HSE run on orthorhombic MgCd2Te3 (Cmc21) finished: calculated band gap = 2.2 eV
HSE run on monoclinic Mg2ZnO3 (C2/m) finished: calculated band gap = 5.0 eV
r²SCAN run on monoclinic Ti6Ta3C6Sb2Cl4 (C2/m) finished: calculated band gap = 0.0 eV
DD-r2SCANH with spin-orbit coupling run on Ga3BAs4 (I-42m) finished: calculated band gap = 1.5 eV
r²SCAN run on cubic Na3Al3Sb4 (I-43d) finished: calculated band gap = 0.8 eV
r²SCAN run on orthorhombic VMoC (Pca21) finished: calculated band gap = 0.0 eV; vs experiment: VMoC (hexagonal): band gap = 0 eV (a metal, no gap)
HSE run on Rb2GdScO4 (Pnnm) finished: calculated band gap = 5.0 eV
r²SCAN run on V4GaC3 (P63/mmc) finished: calculated band gap = 0.0 eV
r²SCAN run on tetragonal Ni11CuIn2AlTe2 (I4mm) finished: calculated band gap = 0.0 eV
r²SCAN run on trigonal Ni6Ag3Zn2In13 (P3m1) finished: calculated band gap = 0.0 eV
r2SCAN+rVV10 run on orthorhombic Ra2Nb2O7 (Cmc21) finished: calculated band gap = 3.4 eV
r2SCAN+rVV10 run on tetragonal ZnSiN2 (zinc silicon nitride) (I-42d) finished: calculated band gap = 3.8 eV
HSE run on LiRh5In6 (Pmmn) finished: calculated band gap = 0.0 eV
r²SCAN run on orthorhombic Y3NiPd (Pnnm) finished: calculated band gap = 0.0 eV
r²SCAN run on tetragonal Ba3ScPt2Zn2O3 (P4/nmm) finished: calculated band gap = 0.0 eV
HSE06+D3 run on monoclinic Ba2AsF (P21/c) finished: calculated band gap = 1.9 eV
TASK run on rhombohedral LaAg3AlTa3O12 (R-3c) finished: calculated band gap = 3.1 eV
r²SCAN run on hexagonal NaYPt6Au2B2 (P6/mmm) finished: calculated band gap = 0.0 eV
HSE run on cubic In3GaO6 (Ia-3) finished: calculated band gap = 2.8 eV
HSE run on willemite-type zinc germanate finished: calculated band gap = 4.1 eV; vs experiment: band gap = 4.6 eV (willemite)
r²SCAN run on Zr4RhIn (P4/mmm) finished: calculated band gap = 0.0 eV
HSE run on monoclinic LiMgInTe3 (Cc) finished: calculated band gap = 2.5 eV
HSE run on HgS (Pnma) finished: calculated band gap = 2.4 eV; vs experiment: HgS (phase not stated): band gap = 2.0 eV (pigment vermilion)
HSE run on orthorhombic Mg3TeSe2 (Cmcm) finished: calculated band gap = 2.0 eV